Computed values

ScRbSe2 (R-3m) | SevenNet-l3i5 (machine-learned potential) | lowest optical phonon frequency at Γ (imaginary shown as negative) 66.39 1/cm
Li3PTeSe3 (Cm), -0.75% biaxial strain in the (100) plane | PBEsol | lowest optical phonon frequency at Γ (imaginary shown as negative) 36.65 1/cm | mean clamped-ion dielectric constant 6.364 | long-wavelength index of refraction (isotropic average) 2.523
BeRbSb (P-6m2) | HSE06 | lowest optical phonon frequency at Γ (imaginary shown as negative) 68.33 1/cm
GaAlMg2Li2O6 (C2) | PBEsol | lowest optical phonon frequency at Γ (imaginary shown as negative) 188.0 1/cm | mean clamped-ion dielectric constant 3.485 | long-wavelength index of refraction (isotropic average) 1.867
ZrNi2Si2 (I4/mmm) | GAM | lowest optical phonon frequency at Γ (imaginary shown as negative) 220.4 1/cm
IrV3GeSi3 (R3), on the lattice of Co3IrGeSi3 | PBEsol | lowest optical phonon frequency at Γ (imaginary shown as negative) 145.0 1/cm
YSi2NbO8 (I-4m2) | PET-OMat-S (machine-learned potential) | lowest optical phonon frequency at Γ (imaginary shown as negative) 124.6 1/cm | lattice thermal conductivity at 300 K, averaged over x, y and z 11.07 W/m·K | κ_ph(300 K) perpendicular to the c axis 9.827 W/m·K | c-axis lattice thermal conductivity at 300 K 13.56 W/m·K | average lattice thermal conductivity of the isotopically pure crystal at 300 K 11.09 W/m·K
GeSi5C5Sn (P3m1), +1.6% biaxial strain in the (0001) plane | r2SCAN | lowest optical phonon frequency at Γ (imaginary shown as negative) 79.39 1/cm
Zn4Hg2S5Se (R3m), -1% biaxial strain in the (0001) plane | HSE06 | lowest optical phonon frequency at Γ (imaginary shown as negative) 23.45 1/cm
Al3CoY3Si2 (P-62m) | SevenNet-0 (machine-learned potential) | lowest optical phonon frequency at Γ (imaginary shown as negative) 88.70 1/cm
NS (P2_1/c), at 6 GPa | HSE06+D3 (remark: doubtful: a label or description may not fit the structure that was computed) | lowest optical phonon frequency at Γ (imaginary shown as negative) 120.2 1/cm
Ge4SSeTe2 (R3m), at 3 GPa | PBEsol | lowest optical phonon frequency at Γ (imaginary shown as negative) 23.57 1/cm
B8 AlAs, +2.4% biaxial strain in the (0001) plane, other dimensions held | r2SCAN | lowest optical phonon frequency at Γ (imaginary shown as negative) 131.0 1/cm
HgMgSe2 (P-4m2), +2.4% biaxial strain in the (001) plane | r2SCAN | lowest optical phonon frequency at Γ (imaginary shown as negative) 41.50 1/cm | lattice thermal conductivity at 300 K, averaged over x, y and z 1.925 W/m·K | κ_ph(300 K) perpendicular to the c axis 2.181 W/m·K | c-axis lattice thermal conductivity at 300 K 1.414 W/m·K | average lattice thermal conductivity of the isotopically pure crystal at 300 K 1.945 W/m·K
MoWSiGe3 (Cm) | PBEsol | lowest optical phonon frequency at Γ (imaginary shown as negative) 125.7 1/cm | λ_ep 0.168 | 300 K electron mean free path 15.48 nm
LiAg4I5 (R-3m) | r2SCAN | lowest optical phonon frequency at Γ (imaginary shown as negative) 22.63 1/cm
Ca2AsPS6 (R3), +1% biaxial strain in the (0001) plane | HSE06+D3 | lowest optical phonon frequency at Γ (imaginary shown as negative) 35.29 1/cm
FeSi2 (P4_2/mnm), on the lattice of FeGe2 | SevenNet-0 (machine-learned potential) | lowest optical phonon frequency at Γ (imaginary shown as negative) -72.08 1/cm
CaCs2S2 (Ibam), on the lattice of Cs2CaSe2 | PBEsol | lowest optical phonon frequency at Γ (imaginary shown as negative) 13.94 1/cm | mean clamped-ion dielectric constant 3.496 | long-wavelength index of refraction (isotropic average) 1.870
PdV5 (Cmmm) | HSE06 | lowest optical phonon frequency at Γ (imaginary shown as negative) 150.4 1/cm
Y3CuN2S2 (P-4m2) | PBEsol | lowest optical phonon frequency at Γ (imaginary shown as negative) 42.78 1/cm
SnCdNaRbS4 (I-4) | PET-OMAD-S (machine-learned potential) | lowest optical phonon frequency at Γ (imaginary shown as negative) 52.50 1/cm
SnPb3SeTe3 (P4/mmm), +1% biaxial strain in the (001) plane | r2SCAN | lowest optical phonon frequency at Γ (imaginary shown as negative) -59.79 1/cm
C3Si (Pmma) | SevenNet-l3i5 (machine-learned potential) (remark: doubtful: it relaxed to a cell whose proportions differ from the given one's by over 8%) | lowest optical phonon frequency at Γ (imaginary shown as negative) 271.0 1/cm